Calculated properties

crystal; space group; case; method; result; experiment
U5As2S3; R-3m; -; DFT-r2SCAN; volume 23.2 Å³/atom; -
hexagonal Y-Ni-Be compound YNi3Be2; No. 191; -; DFT-r2SCAN; energy of formation -0.45 eV/atom; -
monoclinic LiNiVF7 (lithium nickel vanadium fluoride); No. 5; element: Li; r²SCAN+U; energy above rivals once emptied of Li 54 meV per atom; -
cubic CsKPbCl6 (cesium potassium lead chloride); No. 216; -; HSEsol; volume 30.1 Å³/atom; -
Na2WO4; Fd-3m; -; DFT-HSE06; energy of formation -2.16 eV/atom; formation enthalpy = -1547 kJ/mol
hexagonal HfTaBe2B2 (hafnium tantalum beryllium boride); No. 194; -; DFT-r2SCAN; energy of formation -0.70 eV/atom; -
monoclinic Li2HfS3 (lithium hafnium sulfide); No. 11; -; rev-vdW-DF2; net moment 0.00 μB/atom; -
monoclinic Cd2Mn5Fe2S10 (cadmium manganese iron sulfide); No. 5; -; r²SCAN+rVV10; calculated least direct gap 1.04 eV; -